First-principles data

## Sr2MgBi2 [Cmc21]
DFT-r2SCAN results
lowest q = 0 optical phonon frequency ν_opt (minus sign if imaginary): 46.60 1/cm

## BaCaBeN2 [Cmcm]
LAK results
calculated E_gap: 1.49 eV

## V6Mo3W [Amm2]
DFT-r2SCAN results
volume: 14.1 A^3/atom

## Ag2SrCdCl6 [R3]
DFT-r2SCAN results
remark: without LO-TO splitting
top zone-centre optical mode: 246 1/cm

## Ti6WMoC4 [R3m]
DFT-PBEsol results
resistivity ρ at 300 K: 45.2 micro-ohm cm

## InO [I4/mmm]
DFT-PBEsol results
volume: 18.2 A^3/atom

## CdMg2Cu2 [I4/mmm]
DFT-r2SCAN results
E_form: 0.20 eV per atom

## Rh3CuAl4 [P4/mmm]
DFT-HSE06 results
remark: without LO-TO splitting
top zone-centre optical mode: 412 1/cm

## BaSbAsO6 [P312], at 16 gigapascals
DFT-PBEsol results
lowest q = 0 optical phonon frequency ν_opt (minus sign if imaginary): 95.84 1/cm

## KTaO3 [Pm-3m], (110) biaxial strain, ε = -0.75%
PET-MAD-S 1.6 (machine-learned potential) results
energy relative to the unstrained structure: 1.675 meV per atom
average in-plane stress (tensile positive): -2.844 GPa

## Mn2CoZn [P4mm]
DFT-HSE06 results
remark: without LO-TO splitting
top zone-centre optical mode: 231 1/cm

## Y2GaAg [Fm-3m]
WC results
E_form: -0.52 eV per atom